Simulation summary

We ran HSE on ordered Mg0.5Hg0.5O (space group No. 166) (at 8 GPa) and found that its lattice parameter a is 3.115 Å, its cell length c is 17.92 Å, its mass per unit volume is 8.498 g cm⁻³, its mean nearest-neighbour distance is 1.990 Å and its volume change is -6.986 %. We ran HSE on potassium metaniobate (space group No. 99) (-1.5% uniaxial strain along [001]) and found that its lattice parameter a is 3.964 Å, its cell length c is 4.083 Å, its mass per unit volume is 4.659 g cm⁻³, its mean nearest-neighbour distance is 2.081 Å and its longest center-to-vertex distance in the O coordination polyhedron is 1.990 Å. When unstrained KNbO3 (perovskite type) is measured, the density is 4.62 g/cm³ (X-ray cell volume). When unstrained KNbO3 (tetragonal perovskite, P4mm) is measured, a = 3.996, c = 4.063 Å (powder neutron diffraction). We ran r²SCAN on Zr4N3O (space group No. 65) and found that its lattice parameter a is 6.488 Å, its b is 9.184 Å, its cell length c is 3.250 Å, its mass per unit volume is 7.252 g cm⁻³ and its mean nearest-neighbour distance is 2.258 Å. We ran HSE on ordered AgBS1.5Se0.5 (space group No. 5) and found that its lattice parameter a is 10.12 Å, its b is 5.478 Å, its cell length c is 5.677 Å, its mass per unit volume is 5.101 g cm⁻³, its mean nearest-neighbour distance is 2.108 Å and its conventional unit cell angle β is 121.4 deg.